Simulation summary

single gas-phase pair of neutral Si and Pd atoms, lowest electronic state found, head-on collision, vs. center-of-mass energy
functional: scalar-relativistic LDA
remark: not checked against measurements
distance of closest approach r$_0$ at E = 1000 eV: 0.530 Å
distance of closest approach r$_0$ at E = 3000 eV: 0.3604 Å

single gas-phase pair of neutral O and Mn atoms, lowest electronic state found, head-on collision, vs. center-of-mass energy
functional: scalar-relativistic LDA
remark: not checked against measurements
distance of closest approach r$_0$ at E = 1 eV: 1.195 Å
distance of closest approach r$_0$ at E = 3 eV: 1.156 Å
distance of closest approach r$_0$ at E = 10 eV: 1.058 Å
distance of closest approach r$_0$ at E = 30 eV: 0.909 Å
distance of closest approach r$_0$ at E = 100 eV: 0.715 Å
distance of closest approach r$_0$ at E = 300 eV: 0.548 Å